Computed values

α-cristobalite SiO2(101) with 4.9 single silanols per nm², S atom (in Br2HHfS; bonded to H and Hf; accepting an H bond from O) of the adsorbed product of the step O-HfBr3* + H2S → O-HfBr2(SH)* + HBr (earlier: HfBr4 binds at O-H and loses Br as HBr), coverage 0.61 per nm² by PBEsol ΔSCF on r2SCAN+rVV10 geometries (remark: not checked against measurements; the product may have lower forms) -> S 2p3/2 BE shift from S with 2 bonded H neighbors in H2S vapor -2.26 eV
gaseous NiCl2(py), name: dichloro(pyridine)nickel by binary-encounter-Bethe (BEB) theory on Hartree-Fock orbitals with an ωB97M-V threshold (remark: not checked against measurements; Hartree-Fock's electronic state may differ from DFT's) -> total electron ionization cross section at 70 eV 19.8 Å², total electron ionization cross section at 100 eV 19.5 Å², total electron ionization cross section at 200 eV 15.9 Å², total electron ionization cross section at 500 eV 9.65 Å², total electron ionization cross section at 1000 eV 5.96 Å²
WO3(001) (monoclinic, clean surface), ordered monolayer of the thiol C4H10S (R-SH → RS* + H*, R = butyl, H* on a surface anion), 1.84 molecules per nm², 1 per cell by BEEF-vdW on rev-vdW-DF2 geometries (remark: this kind of calculation missed its lab check; such changes were mostly too negative; protons moved, so the layer isn't quite the equation's product) -> Φ_coated − Φ_uncoated (step in E_vac at zero band bending) -1.32 eV
a free-standing (100) film of 6 cation layers cut from monoclinic (P21/c) HfO2, with 2 H2O taken up on each face per 27 Å² cell by PBEsol on r2SCAN+rVV10 geometries (remark: the same calculation in r2SCAN+rVV10 missed its lab check) -> specific surface energy (mean of both faces, relative to the crystal and free H2O at 0 K) -0.23 J m-2, ΔE_ads per H2O vs. the bare slab (exothermic if negative) -1.734 eV
dissociation of Ni(CO)3(PH3)⁺ into Ni(CO)3 and PH3⁺ in the gas phase by ωB97M-V//ωB97X-D3(BJ) (remark: not checked against measurements; the double hybrid and the other functionals disagree) -> fragmentation energy at 0 K 3.48 eV
β-Si3N4 [P63/m], Al on Si's site next to interstitial H, charge 0, atom: Al with 4 N at 1.80 to 1.92 Å, part of the defect by PBEsol ΔSCF on r2SCAN geometries (remark: such values missed their lab check, which had only other elements) -> Al 2p BE shift referenced to the aluminum-on-silicon defect with charge -1 0.90 eV
scandium-doped wurtzite AlN (41.7% of cation sites), (0001) film at -1% biaxial strain, one quasi-random Al28Sc20N48 cell, uniform polarization reversal through the layered hexagonal structure by LDA (remark: not checked against measurements) -> energy barrier to polarisation reversal, ΔEb 160.0 meV per formula unit, energy of the switched state relative to the initial state, with the dopant sites unchanged -2.6 meV per formula unit
lanthanum-doped wurtzite GaN (16.7% of cation sites), (0001) film at -3% biaxial strain, one quasi-random Ga40La8N48 cell, uniform polarization reversal through the layered hexagonal structure by LDA (remark: not checked against measurements) -> energy barrier to polarisation reversal, ΔEb 467.0 meV per formula unit, energy of the switched state relative to the initial state, with the dopant sites unchanged 11.6 meV per formula unit, switched charge density along c divided by two (Ps) 136.3 μC/cm²
the gas-phase dissociation Ga(NCO)3 → Ga(NCO)2 + NCO by B2GP-PLYP-D3(BJ)//ωB97X-D3(BJ) (remark: not checked against measurements) -> bond dissociation energy at 0 K 4.35 eV
InP [F-43m], in biaxial tension in (111), equal strains in the plane, free along its normal by r2SCAN -> average biaxial true stress at 0.8% equibiaxial strain 1.14 GPa, average biaxial true stress at 2% equibiaxial strain 2.71 GPa, average biaxial true stress at 4% equibiaxial strain 5.04 GPa, average biaxial true stress at 6% equibiaxial strain 6.99 GPa, average biaxial true stress at 8% equibiaxial strain 8.56 GPa, average biaxial true stress at 10% equibiaxial strain 9.79 GPa
reaction cyclo[CCHCHCHCH]* → CHCHCHCHC* on Ru/Si-terminated CsCl-type RuSi(110) by harmonic transition-state theory on rev-vdW-DF2 (remark: this method missed its lab check on barriers; the surface itself rearranges) -> decadic logarithm of the backward rate coefficient in s⁻¹ at 300 °C 3.7
zinc blende GaN co-doped with 4.17% Mg and 4.17% Si on the cation sites, stress-free, one quasi-random Ga44Mg2Si2N48 cell by r2SCAN+rVV10 (remark: not checked against measurements) -> lattice parameter a 4.483 Å